Computed values

Within r2SCAN+rVV10, a surface Al atom (bonded to 6 Ru and 3 Al, and to S of the adsorbate; 0.1 Å above the adsorbate-free surface's top heavy atom) beside intact adsorbed SOCl2 on bare RuAl(110) (coverage 1.00 per nm²) (remark: partly dissociated, with a bond stretched by over 18%; at best metastable, as a reacted form is lower) is found to have a minimum bond distance r_min(Al–Ru) of 2.56 Å, a longest Al–Ru bond length of 2.66 Å, a shortest Al-Al bond distance of 2.95 Å, a longest Al-Al bond distance of 3.00 Å and an Al–S bond length to the adsorbate of 2.57 Å.